Relaxed structures from a DFT study of the gas-phase reaction MoH2Cp2 + Si(NH2)(OSiH3)3 → MoH(NHSi(OSiH3)3)Cp2 + H2; second reactant: a molecular model of an amino group on oxide, surface modeled: silicon oxynitride

They can include metastable forms and fragments. Learned potentials proposed many of the starting structures.

The reactants' complex (10 C, 23 H, 1 Mo, 1 N, 3 O and 4 Si atoms, singlet), relaxed in ωB97X-D3(BJ):
42
pbc="F F F"
Mo 1.084 0.835 1.4
C 2.169 -1.178 1.785
H 1.675 -2.056 2.195
C 2.287 -0.868 0.405
H 1.905 -1.465 -0.42
C 2.983 0.37 0.274
H 3.264 0.847 -0.663
C 3.298 0.815 1.601
H 3.868 1.707 1.852
C 2.785 -0.14 2.541
H 2.886 -0.112 3.623
C 0.343 2.378 2.881
H 0.482 2.31 3.958
C -0.803 1.943 2.153
H -1.672 1.444 2.577
C -0.627 2.269 0.782
H -1.328 2.04 -0.018
C 0.632 2.916 0.631
H 1.037 3.314 -0.297
C 1.228 2.99 1.933
H 2.177 3.469 2.17
H 0.033 -0.262 2.11
H 0.256 0.207 0.098
N -2.391 -0.835 0.311
H -3.356 -0.78 0.586
H -1.723 -0.577 1.022
Si -1.915 -1.084 -1.288
O -1.358 0.226 -2.087
Si 0.039 0.754 -2.762
H 1.187 -0.129 -2.449
H -0.141 0.794 -4.237
H 0.319 2.132 -2.29
O -3.237 -1.6 -2.092
Si -3.755 -1.354 -3.63
H -2.628 -1.488 -4.591
H -4.787 -2.375 -3.934
H -4.35 0 -3.768
O -0.717 -2.193 -1.368
Si -0.378 -3.511 -0.45
H 0.888 -4.093 -0.963
H -0.196 -3.139 0.974
H -1.463 -4.52 -0.554
